Simulation summary

PBEsol predicts that In₅Ag [P4/mmm] has a density of states within about 0.2 eV of the Fermi energy of 0.415 states/eV per atom, a free-carrier plasma energy averaged over all directions of 9.268 eV, a bare in-plane plasma frequency ωp,ab of 9.443 eV, a free-carrier plasma energy in the c direction of 8.908 eV, a product of resistivity and electron mean free path, averaged over directions of 7.874 10⁻¹⁶ Ω m² and a bulk resistivity × MFP, basal plane of 7.586 10⁻¹⁶ Ω m².

r2SCAN gives ordered CsK₁.₅Na₀.₅H₂F [C2] ((001) plane strained biaxially by +1.5%) a strain energy of 0.976 meV per atom and a mean biaxial stress (tension positive) of 0.435 GPa.

r2SCAN gives In₄As₂NP [Cm] a volumetric mass density of 5.627 g/cm³, an avg. NN distance rNN of 2.392 angstrom, a cell parameter a of 15.07 angstrom, a unit-cell edge length b of 4.087 angstrom, a cell length c of 7.069 angstrom and a conventional-cell β of 117.6 °.

PBEsol predicts that CaH₂CdO₂Cl₂ [P3m1] has a C33 of 42.93 GPa, a C44 of 12.40 GPa, a ν (Hill average) of 0.333, a longitudinal sound velocity vl (polycrystalline) of 4.297 km/s, a shear sound speed (polycrystalline) of 2.151 km/s and a Debye characteristic temperature from elastic data of 290.9 K.

MACE-MPA-0 (machine-learned potential) gives Ru₃Hf₅ [P4/mmm] a polycrystalline shear modulus in the Voigt-Reuss-Hill approximation of 70.65 GPa, a VRH Young's modulus of 186.2 GPa, a C11 of 302.2 GPa, a C12 of 102.6 GPa, a C13 of 109.4 GPa and a C33 of 288.2 GPa.

HSEsol gives ordered Zr₂BSn₀.₅Ge₀.₅ [P-6m2] a volume per atom of 18 Å3/atom.

r2SCAN predicts that ordered Sc₀.₅In₀.₅N [R3m] (-1.5% (0001) biaxial strain, out-of-plane dimension fixed) has a strain energy of 8.075 meV per atom and a mean biaxial stress (tension positive) of -5.553 GPa.

HISS gives Ga₂NiRh₃ [P-3m1] a C13 of 137.8 GPa, a C33 of 386.8 GPa, a C44 of 99.98 GPa, a largest single-site spin moment (m_max) of 1.483 Bohr magnetons, a ν (Hill average) of 0.287 and a longitudinal sound velocity vl (polycrystalline) of 5.828 km/s.

PBEsol gives HfMg₂O₄ [C2/m] a volume per atom of 13 Å3/atom.

BEEF-vdW predicts that PdBaH₂ [R-3m] has an average electron effective mass of 0.33 m₀.

r2SCAN gives ordered Hf₀.₂₅Zr₀.₅Ti₀.₂₅O₂ [Cmm2] a heat of formation of -3.7 eV per atom.

r2SCAN predicts that Ni₄LaSr [F-43m] has a heat of formation of -0.1 eV per atom.

SG4 gives VTa₂CN₂ [Cm] a density of states within about 0.2 eV of the Fermi energy of 0.538 states/eV per atom.

r2SCAN predicts that RuPt2RhAl2 [P-4m2] has a density of states within about 0.2 eV of the Fermi energy of 1.013 states/eV per atom, a free-carrier plasma energy averaged over all directions of 4.745 eV, a bare in-plane plasma frequency ωp,ab of 5.415 eV, a free-carrier plasma energy in the c direction of 2.986 eV, a product of resistivity and electron mean free path, averaged over directions of 9.323 10⁻¹⁶ Ω m² and a bulk resistivity × MFP, basal plane of 7.376 10⁻¹⁶ Ω m².

r2SCAN gives ordered Ge₀.₁₂₅Si₀.₈₇₅ [Cm] a volume per atom of 20 Å3/atom.

r2SCAN predicts that LuLa₂O₃ [P-3m1] has a density of states within about 0.2 eV of the Fermi energy of 0.462 states/eV per atom.

r2SCAN gives CuYMgAs₂ [Cm] a maximum phonon frequency at Γ (simulation cell) of 320.9 cm^-1.

revTPSS predicts that AlIrFeTa [F-43m] has a density of states within about 0.2 eV of the Fermi energy of 0.395 states/eV per atom, a mean Fermi speed of 3.332 10⁵ m/s, a degree of spin polarisation around EF of 92.59 % and a largest single-site spin moment (m_max) of 1.127 Bohr magnetons.

r²SCAN+SOC gives ordered HfPtZn₀.₅Hg₀.₅ [C2/m] a heat of formation of -0.8 eV per atom.

MACE-MPA-0 (machine-learned potential) predicts that VRuIrPt [Pmmm] has a min. optical phonon freq. at Γ (imag. as negative) of 98.89 cm^-1.

r2SCAN predicts that ordered SrRu₂Si₁.₅Ge₀.₅ [Amm2] (at 2.5 gigapascals) has a cell parameter a of 5.995 angstrom, a unit-cell edge length b of 5.993 angstrom, a cell length c of 10.02 angstrom, a volumetric mass density of 6.794 g/cm³, an avg. NN distance rNN of 2.543 angstrom and a shortest Ru nearest-neighbour distance of 2.349 angstrom.

r2SCAN predicts that ordered Sn₀.₄Si₀.₂Ge₀.₄ [R3m] (at 2 gigapascals) has a volume change of -3.167 %.

r2SCAN predicts that Y2Pt3RhAl2 [P3m1] has a volume per atom of 18 Å3/atom.

PBEsol gives Ti2AlO [P63/mmc] (remark: without LO-TO splitting) a highest Γ-point phonon frequency of 527 cm^-1.

r2SCAN predicts that CsVTe2 [C2/c] has a mean bond length at the V site for 4-fold coordination of 2.629 angstrom.

rSCAN predicts that MgLaZn2In [I-4m2] has a density of states within about 0.2 eV of the Fermi energy of 0.519 states/eV per atom.

r2SCAN gives KBrCl₂ [R-3m] (remark: without LO-TO splitting) a highest Γ-point phonon frequency of 275 cm^-1.

MS-PBEl gives PtCo [P4/nmm] a magnetization M of 1.1 μ_B/atom. As measured, PtCo (L1_0, P4/mmm) has a saturation moment per atom of 0.95 μB (sample only partially ordered, neutron diffraction).

HSE06 gives ordered Ba₀.₂₅Sr₀.₇₅O [Pm-3m] ((001) plane strained biaxially by -2%) a min. optical phonon freq. at Γ (imag. as negative) of 35.24 cm^-1.

r2SCAN predicts that ZnSr₂Te₂F₂ [P-4m2] ((100) plane strained biaxially by +1.2%) has a strain energy of 2.193 meV per atom and a mean biaxial stress (tension positive) of 1.200 GPa.

PET-OMAD-S (machine-learned potential) gives TiHf₂C₂ [R-3m] a C44 of 44.18 GPa, a ν (Hill average) of 0.285, a longitudinal sound velocity vl (polycrystalline) of 5.055 km/s, a shear sound speed (polycrystalline) of 2.773 km/s and a Debye characteristic temperature from elastic data of 385.1 K.

SOGGA gives AlAgTa₂ [I4/mmm] a volume per atom of 17 Å3/atom.